Simulation summary

F solute atom in the Σ9 (114)/[11̄0] symmetric tilt GB of face-centred cubic Ir, substituting on the most open Ir site, one solute atom per 1.25 nm² by r2SCAN (remark: this method missed its lab check) -> E_seg relative to a substitutional site in bulk Ir (negative if bound) -1.67 eV